According to MACE-MPA-0 (machine-learned potential), NbAu2 (I4/mmm, No. 139) has a bulk elastic modulus of 162 GPa.
At the PBEsol level, Hf2NbIrO8 (Cmm2, No. 35) shows a bulk elastic modulus of 242 GPa.
At the PET-OMat-S (machine-learned potential) level, Zr8Pt2AgAu (I4/mmm) shows a bulk elastic modulus of 117 GPa.
At the LDA level, NiAsS4 (C2/m) shows a bulk elastic modulus of 51 GPa.
At the MACE-MPA-0 (machine-learned potential) level, LaCuIn (P63/mmc, No. 194) shows a bulk elastic modulus of 49 GPa.
According to PET-MAD-S 1.6 (machine-learned potential), AgGaSiSe4 (I-4, No. 82) has a bulk elastic modulus of 37 GPa.
At the PBEsol level, ordered Ge2.5Sn0.5N4 (R-3m, No. 166) shows a bulk elastic modulus of 218 GPa.
At the PET-MAD-S 1.6 (machine-learned potential) level, HgMg2S2Te (P3m1) shows a bulk elastic modulus of 48 GPa.
At the PET-MAD-S 1.6 (machine-learned potential) level, MgCd2ZnTe4 (Pmm2, No. 25) shows a bulk elastic modulus of 39 GPa.
At the PET-OMat-S (machine-learned potential) level, MoTi5N6 (P4/mmm, No. 123) shows a bulk elastic modulus of 275 GPa.
At the rev-vdW-DF2 level, YTlSe3 (R3m, No. 160) shows a bulk elastic modulus of 34 GPa.
At the HSE06 level, NbNi4Al5 (P4/mmm, No. 123) shows a bulk elastic modulus of 169 GPa.
According to LDA, IrCuAl2 (Fm-3m, No. 225) has a bulk elastic modulus of 196 GPa.
At the PBEsol level, Ba2SrNa (F-43m, No. 216) shows a bulk elastic modulus of 8 GPa.
According to BLYP, Ca2Ag (I4/mmm, No. 139) has a bulk elastic modulus of 30 GPa.
At the PET-OMat-S (machine-learned potential) level, InAlO3 (R3c) shows a bulk elastic modulus of 168 GPa.